NbMo2Se2Te4 (P3m1), -3% biaxial strain in the (0001) plane
functional: r2SCAN+rVV10
cell parameter a: 3.408 Å
lattice parameter c: 21.48 Å
density ρ: 7.326 g/cm³
⟨dNN⟩: 2.662 Å
shortest center-to-vertex distance in the Se coordination polyhedron: 2.587 Å
longest Se bond length in the first coordination shell: 2.589 Å